GGA-PBEsol run on K2PdC2 [P-3m1], in the unit cell of Rb2PdC2 finished: lowest ω_opt(Γ) (< 0 if imaginary) = 44.46 1/cm